Calculated properties

| Compound | Space group | System | Theory | Remark | Result |
|---|---|---|---|---|---|
| HfSeH2 | R3m, #160 | neutral hydrogen vacancy defect (VH) (site 1 of 2), supercell size: 32 atoms | DFT-LDA | doubtful | total magnetic moment per cell 0.059 Bohr magnetons; maximum atom-resolved spin moment 0.010 Bohr magnetons |
| NiCu8(001) | I4/mmm, #139 | thickness t = 5.3 Å | DFT (PBEsol) | - | workfunction 4.8 eV |
| Hf5S8 | R-3m, #166 | chlorine on the sulfur site (ClS) (3-fold site), substitution level 1/16 | MS-PBEl | - | density of electronic states g(E) within roughly 0.4 eV on either side of the Fermi level 0.326 states/eV per atom |
| HfZr3Fe4Cu2 | P1, #1 | - | HSE06 hybrid DFT | doubtful: it includes the strain energy of another functional's geometry | formation enthalpy 0.5 eV per atom |
| Ag2Bi2O2SSe | P4mm, #99 | - | r²SCAN+rVV10 | - | calculated largest spacing between adjacent energy levels near the Fermi level 0.786 eV; calculated ε(lowest unoccupied) − ε(highest occupied) 0.786 eV |
| Hf2PdSi2(100) | C2/m, #12 | thickness t = 8.9 Å | r2SCAN meta-GGA | - | density of electronic states g(E) within roughly 0.2 eV on either side of the Fermi level 0.536 states/eV per atom |
| LuMoO4 | C2/c, #15 | lanthanum on the lutetium site (LaLu), substitution level 1/4 | DFT (PBEsol) | - | density of electronic states g(E) within roughly 0.4 eV on either side of the Fermi level 0.325 states/eV per atom; spin polarization ratio near the Fermi energy 68.30 %; total magnetic moment per cell 3.895 Bohr magnetons; maximum atom-resolved spin moment 0.432 Bohr magnetons |
| Cu2HfTe3 | P-1, #2 | zinc on the copper site (ZnCu) (next to 1 Cu, 2 Hf and 4 Te), substitution level 1/8 | r2SCAN meta-GGA | - | unit-cell parameter a 4.082 Å; lattice parameter b 7.326 Å; c-axis length 10.44 Å; ⟨d⟩ from the doped site to its 7 NNs 2.845 Å; change in cell volume per atom 0.802 % |
| MoP | P3m1 | In substituting for Mo, 1 in 18 | HSE06 hybrid DFT | - | density of electronic states g(E) within roughly 0.4 eV on either side of the Fermi level 0.286 states/eV per atom |
| Hf3Ta4NbC8 | P2/m, #10 | bismuth on the tantalum site (BiTa) (site 1 of 3), substitution level 1/8 | r²SCAN+SOC | doubtful: it includes the strain energy of another functional's geometry | substitution energy E_sub 8.3 eV |
| N5S5Cl | C2/c, #15 | arsenic on the nitrogen site (AsN) (site 1 of 3), substitution level 1/20 | r²SCAN+D3(BJ)-ATM | - | substitution energy E_sub 0.0 eV |
| CuAl4(0001) | R-3m, #166 | thickness t = 11.1 Å | HSE06 hybrid DFT | - | density of electronic states g(E) within roughly 0.2 eV on either side of the Fermi level 0.265 states/eV per atom |
| NaCdSbS3 | C2/c | (001) surface, 16.5 Å film | HSE06 hybrid DFT | - | calculated band-gap energy 2.9 eV |
| TaMo3S7Se | P3m1, #156 | arsenic on the sulfur site (AsS) (site 3 of 7), substitution level 1/28 | DFT-LDA | - | density of electronic states g(E) within roughly 0.4 eV on either side of the Fermi level 0.199 states/eV per atom |
| Mg6InBi5 | P-1 | (010) surface, 19.6 Å film | DFT (PBEsol) | - | surface formation energy 0.5 J m-2 |
| Cu2Sn2As2PSb | P1, #1 | - | r2SCAN meta-GGA | - | calculated band-gap energy 0.0 eV |